DFT results

1. KNaS (P4/nmm, No. 129): DFT-r2SCAN (remark: doubtful) hole mass (harmonic mean over directions) 1.751 m_e
2. AuCa$_{2}$P (R3m, No. 160): DFT-PBEsol shear modulus (Hill average) 18.93 GPa, Young's modulus (Hill average) 49.40 GPa, elastic constant C11 70.16 GPa, elastic constant C12 32.30 GPa, elastic constant C13 28.92 GPa